Calculated properties

At the RPBE on rescaled r2SCAN geometries level, a free-standing wire, 1.2 nm across and running along [110], of AlRh [Pm3̄m] (36-atom Al₁₈Rh₁₈ repeat unit, axial transport at 300 K) (remark: not checked against measurements) shows a majority-spin ballistic conductance fraction G_maj/(G_maj + G_min) of 52 %.